| Crystal | Symmetry | Method | Result |
|---|---|---|---|
| rhombohedral SrFeSnP3O12 | R-3, No. 148 | r2SCAN+U | average Sr Bader charge 1.73 e; average Fe Bader charge 2.09 e; average Sn Bader charge 2.77 e; average P Bader charge 3.90 e; average O Bader charge -1.52 e |
| Ca2ZnSbP | P21/m | r2SCAN+rVV10 shifted to the HSE06 gap | long-wavelength index of refraction 3.05; high-frequency dielectric constant 9.30; refractive index at 589 nm 4.06; static electronic birefringence 0.395; optical birefringence at 589 nm 0.791; direct-transition absorption onset at α = 1 × 10⁴ cm⁻¹ 1.98 eV |
| orthorhombic Ti4BaO6 | Pmm2, No. 25 | r2SCAN+U | net spin moment 0.00 μB/atom |
| weberite-type AlZnNa2F7 | - | r2SCAN | Zn 3d orbital occupancy per atom 10; centre of gravity of the occupied Zn 3d states with respect to the top of the valence band -2.79 eV; Al 3p orbital occupancy per atom 0.5; centre of gravity of the occupied Al 3p states with respect to the top of the valence band -4.20 eV; F 2p orbital occupancy per atom 5.7; centre of gravity of the occupied F 2p states with respect to the top of the valence band -2.93 eV |
| orthorhombic Zn2AuMgSr | Imm2, No. 44 | r2SCAN | incompressibility 55 GPa |
| monoclinic palladium antimonide | P2_1/m, No. 11 | r2SCAN | total DOS at the Fermi energy calculated with SOC 0.48 per eV per atom |
| orthorhombic PtCe | Cmcm, No. 63 | r2SCAN | magnitude of the Ce spin magnetic moment with spin-orbit coupling 0.88 Bohr magnetons; net spin moment μ_S from a spin-orbit calculation 1.00 μB per formula unit |
| ScNb3Ru4 | Pmmm | r2SCAN | ε′(633 nm) 15; imaginary relative permittivity (2nk) at 633 nm 29 |
| hexagonal HfNi2Sb | P6_3/mmc, No. 194 | r2SCAN | average interband contribution to Im(ε) in the 800–2500 nm range 20 |
| hexagonal In6RhSb2 | P-62m, No. 189 | r2SCAN+rVV10 | ΔH_f -0.14 eV per atom |
| tetragonal BePt4Th2Si3 | P-4m2, No. 115 | r2SCAN | PDOS(E_F) of thorium 6d orbitals per eV per atom of Th 0.67; PDOS(E_F) of thorium 5f orbitals per eV per atom of Th 0.22; PDOS(E_F) of platinum 5d orbitals per eV per atom of Pt 0.34; PDOS(E_F) of silicon 3p orbitals per eV per atom of Si 0.35 |
| monoclinic C15H11N3O3 | Cc, No. 9 | HSE06 | calculated band-gap energy 2.71 eV |
| monoclinic N3H12FeP2O6F4 | P2_1/m, No. 11 | r2SCAN+U+rVV10 | first-neighbor distance r(N–H) 1.02 angstrom; first-neighbor distance r(P–O) 1.49 angstrom; first-neighbor distance r(P–F) 1.59 angstrom; first-neighbor distance r(H–F) 1.64 angstrom; first-neighbor distance r(Fe–F) 1.90 angstrom |
| trigonal AuTi3CN | P-3m1, No. 164 | r2SCAN | ΔH_f -1.16 eV per atom |
| monoclinic TaZrCeN3 | P2_1/m, No. 11 | r2SCAN | volume per atom 12.8 Å³ per atom |
| orthorhombic CuNiNb | Imm2, No. 44 | r2SCAN | volume per atom 13.2 Å³ per atom |